DFT results

We ran r²SCAN+rVV10 on the (001) surface plane of AsPd<sub>2</sub>Se in P2<sub>1</sub>/c (11.4 Å film) and found that its work function is 5.09 eV.
When a neutral Ba-on-Ca antisite in Ba3Ca in P4/mmm (32-atom cell, Ca-rich) is calculated with r²SCAN, the defect formation energy is -0.10 eV.